r2SCAN+rVV10 gives a pair of In₂S₃ monolayers isostructural with α-In₂Se₃ and stacked as AbBcA (lower, fourfold side down) and BaCcB (upper, fourfold side up) (vertical pressure P_z = 8 GPa, site labels in bottom-up order, uppercase anions) (remark: not checked against measurements; a layer's own planes slip at some shifts, so it may keep its form only by symmetry) a valence band maximum with respect to the top-side vacuum level, at 0.39 of the Γ→K distance of -5.027 eV, a VBM weight on layer 1 from the bottom of 50 %, a VBM weight on layer 2 from the bottom of 50 %, an energy of the conduction band bottom at the zone centre with the top-side vacuum level set to zero of -4.120 eV, a share of the CBM partial charge density in layer 1 from the bottom of 52 % and a share of the CBM partial charge density in layer 2 from the bottom of 48 %.